DFT results

| Crystal | Space group | System | Functional | Energy of formation [eV per atom] | expt. |
|---|---|---|---|---|---|
| Sr2VN3 | C2/c | - | r2SCAN | -1.35 | - |
| InWO3 | Pm-3m | - | PBEsol | -1.62 | - |
| Ca4Tl3H2 | I4/mmm, #139 | - | r2SCAN+rVV10 | -0.58 | - |
| MgHSCl | Pmn2_1, #31 | - | r2SCAN | -1.30 | - |
| KSrHg2 | P4/mmm | - | r2SCAN | -0.36 | - |
| NaBeN | P4/nmm, #129 | - | r2SCAN+rVV10 | -0.70 | - |
| In3SbTe2 | P-3m1, #164 | - | r2SCAN | -0.30 | - |
| Ba2Si3O8 | P2_1/c, #14 | - | r2SCAN | -3.20 | formation enthalpy -1000.2 kcal/mol, or -3.3364 eV/atom (298 K) |
| Li2AuGe | F-43m, #216 | - | r2SCAN | -0.50 | - |
| LiBe2AlS4 | I-42m, #121 | - | r2SCAN | -1.29 | - |
| ScOCl | R-3m, #166 | - | rev-vdW-DF2 | -3.17 | ScOCl (Pmmn): formation enthalpy -957.3 kJ/mol (298 K) |
| La3CuGe2 | Pnma, #62 | - | r2SCAN | -0.77 | - |
| LaSbSe | P4/nmm, #129 | - | rev-vdW-DF2 | -1.56 | - |
| HfRhSb | P6_3mc, #186 | - | r2SCAN | -0.84 | - |
| W3O6(BO3)2 | P1, #1 | - | PBEsol | -2.24 | - |
| Ra2Ba2P2O | I4/mmm, #139 | - | r2SCAN+rVV10 | -1.65 | - |
| Li2BaCd2Ge2 | R-3m, #166 | - | r2SCAN | -0.47 | - |
| HgI4 | C2/c, #15 | ISPIN = 1 | r2SCAN+rVV10 | -0.13 | - |
| MgZnAs4 | F222, #22 | - | r2SCAN | -0.29 | - |
| ZnBeSi2O6 | C2 | - | r2SCAN | -2.72 | - |
| CsTlPo4 | P4/mmm | - | r2SCAN+rVV10 | -0.38 | - |
| ZnInAlO4 | R3m, #160 | - | r2SCAN | -2.29 | - |
| Ti3Al2C4 | R-3m, #166 | - | r2SCAN | -0.61 | - |
| CaSnI4 | Pmm2, #25 | - | HSE06+D3 | -1.12 | - |